1. RbBaAsSe4 in P2_1/m: HSE06 calculated VBM–CBM gap 1.79 eV
2. KH2At in P2_1/m: r²SCAN+rVV10 calculated VBM–CBM gap 4.16 eV
3. wurtzite magnesium telluride in P6_3mc: HSE06 calculated VBM–CBM gap 3.38 eV; vs expt.: band gap 3.49 eV (β, wurtzite, direct)
4. CsCaGaTe3 in Cmcm: r²SCAN+rVV10 calculated VBM–CBM gap 0.96 eV
5. V(CN2)F in Cmcm: HSE06 calculated VBM–CBM gap 2.76 eV
6. Rb2CuAuS2 in C2/m: HSE06 calculated VBM–CBM gap 2.31 eV
7. Cs2CoI5 in I4mm: r²SCAN+U+rVV10 calculated VBM–CBM gap 0.17 eV
8. Sc2InS in R3m: r2SCAN calculated VBM–CBM gap 0.00 eV